Calculated properties

r²SCAN+rVV10 run on praseodymium nitride (100) [Fm3̄m]/rubidium hydride (100) [Fm3̄m] finished: ideal work of separation (W_sep) = 0.34 J m⁻², shortest nearest-neighbour distance across the interface = 2.57 Å, interface dipole = 1.87 eV
r²SCAN+rVV10 run on platinum diselenide (0001) [P3̄m1]/molybdenum disulfide (0001) [R3m] (remark: this method failed a lab check: work of separation) finished: ideal work of separation (W_sep) = 0.30 J m⁻²
r²SCAN+rVV10 run on indium antimonide (110) [F4̄3m]/barium zinc oxysulfide (110) [Cmcm] finished: ideal work of separation (W_sep) = 0.87 J m⁻², shortest nearest-neighbour distance across the interface = 2.20 Å, interface dipole = 0.55 eV
r²SCAN+rVV10 run on silver(111) [Fm3̄m]/ScAl₃N₄(010) [Cm] [wurtzite (11-20)] (remark: this method failed a lab check: work of separation) finished: ideal work of separation (W_sep) = 1.10 J m⁻²